Computed values

Task: estimate the DFT (r2SCAN) result for interstitial O in amorphous In-Ga-Zn-O with an In:Ga:Zn atomic ratio of 1:2:1 (mean over sites) (remark: a learned potential made the glass; not checked against measurements, and a related check on crystals missed).
Answer: (0/−2) thermodynamic transition level above the valence band edge 0.63 eV

Task: estimate the r2SCAN+rVV10 result for Cu_N defect in a freestanding h-BN monolayer (remark: such values missed their lab check).
Answer: (+2/+1) thermodynamic transition level above the valence band edge -1.22 eV, ε(+2/+1) − E_vac -7.26 eV, (+1/0) thermodynamic transition level above the valence band edge 1.17 eV, ε(+1/0) − E_vac -4.88 eV, (0/−1) thermodynamic transition level above the valence band edge 4.43 eV and ε(0/-1) − E_vac -1.61 eV

Q: What does DD-r2SCAN give for a Co_Zr center in monoclinic ZrO2 [P2_1/c, #14] (net spin 4 μB at charge -1 and 3 μB at charge -2)?
A: The (−1/−2) thermodynamic transition level above the valence band edge is 2.42 eV and the (−1/−2) thermodynamic transition level below the conduction band edge is 3.59 eV.

Task: estimate the DFT (r2SCAN) result for interstitial O in amorphous In-Ga-Zn oxide (In:Ga:Zn = 1:4:1) (at a site where it rests at charge 0 as a peroxide ion, with O bonded to Ga at 1.85 Å, and O bonded to Ga at 1.87 Å, Ga at 2.26 Å) (remark: a learned potential made the glass; not checked against measurements, and a related check on crystals missed; one site in one model; includes a lasting rearrangement of the glass).
Answer: (0/−2) thermodynamic transition level above the valence band edge 0.45 eV